## ScAlO3 (P21/m, no. 11)
r2SCAN shifted to the HSE06 gap results
refractive index at 589 nm in a direction 28° from the a axis: 1.76
index of refraction at 589 nm for light polarized 10° from the c-axis: 1.79
refractive index nb at 589 nm: 1.83

## NdHO (P4/nmm, no. 129)
r2SCAN shifted to the HSE06 gap results
refractive index perpendicular to the c axis at 589 nm: 2.16
refractive index n in the crystallographic c direction at λ = 589 nm: 2.13

## CuMnF6 (R-3)
r2SCAN+U shifted to the HSE06 gap results
refractive index perpendicular to the c axis at 589 nm: 1.87
refractive index n in the crystallographic c direction at λ = 589 nm: 1.92

## RbTaF6 (R-3, no. 148)
r2SCAN shifted to the HSE06 gap results
refractive index perpendicular to the c axis at 589 nm: 1.50
refractive index n in the crystallographic c direction at λ = 589 nm: 1.51

## Ag2InAlSe4 (I-4, no. 82)
r2SCAN+rVV10 shifted to the HSE06 gap results
refractive index perpendicular to the c axis at 589 nm: 2.88
refractive index n in the crystallographic c direction at λ = 589 nm: 2.79

## Ba2Fe3O8 (P-1, no. 2)
r2SCAN+U shifted to the HSE06 gap results
index of refraction at 589 nm for light polarized 38° from the c-axis: 2.19
refractive index at 589 nm in a direction 46° from the b axis: 2.56
refractive index at 589 nm in a direction 33° from the a axis: 2.90

## Sr2NbVO6 (C2/m, no. 12)
r2SCAN+U shifted to the HSE06 gap results
refractive index nb at 589 nm: 2.35
refractive index along the a axis at 589 nm: 2.45
refractive index n in the crystallographic c direction at λ = 589 nm: 2.50

## Ni2In-type SrH2
r2SCAN shifted to the HSE06 gap results
refractive index perpendicular to the c axis at 589 nm: 2.12
refractive index n in the crystallographic c direction at λ = 589 nm: 2.04

## CsTl2Sn2Cl7 (Imm2, no. 44)
r2SCAN+rVV10 shifted to the HSE06 gap results
refractive index along the a axis at 589 nm: 2.32
refractive index nb at 589 nm: 2.18
refractive index n in the crystallographic c direction at λ = 589 nm: 2.12

## ScSeAt (Pmmn, no. 59)
r2SCAN shifted to the HSE06 gap+SOC results
refractive index along the a axis at 589 nm: 3.69
refractive index nb at 589 nm: 3.15
refractive index n in the crystallographic c direction at λ = 589 nm: 3.09

## P2Te2O9 (Cc)
r2SCAN shifted to the HSE06 gap results
index of refraction at 589 nm for light polarized 28° from the c-axis: 1.91
refractive index nb at 589 nm: 1.93
refractive index at 589 nm in a direction 15° from the a axis: 1.99

## C6H5CuN4O2S (P21/c, no. 14)
r2SCAN+rVV10 shifted to the HSE06 gap results
index of refraction at 589 nm for light polarized 39° from the c-axis: 1.83
refractive index nb at 589 nm: 2.03
refractive index at 589 nm in a direction 21° from the a axis: 2.58

## CuCoP2O7 (P1, no. 1)
r2SCAN+U shifted to the HSE06 gap results
refractive index at 589 nm in a direction 45° from the a axis: 1.70
refractive index at 589 nm in a direction 48° from the a axis: 1.84
refractive index at 589 nm in a direction 36° from the b axis: 1.88

## Y2S3 (P21/m, no. 11)
r2SCAN shifted to the HSE06 gap results
refractive index at 589 nm in a direction 3° from the a axis: 2.62
refractive index nb at 589 nm: 2.64
589 nm index of refraction with vibration direction nearly normal to (001): 2.65

## Mg30MnSnO32 (P4/mmm, no. 123)
r2SCAN+U shifted to the HSE06 gap results
refractive index perpendicular to the c axis at 589 nm: 1.85
refractive index n in the crystallographic c direction at λ = 589 nm: 1.88

## Li2SrAsH (Cmcm, no. 63)
r2SCAN shifted to the HSE06 gap results
refractive index along the a axis at 589 nm: 2.80
refractive index nb at 589 nm: 2.88
refractive index n in the crystallographic c direction at λ = 589 nm: 3.01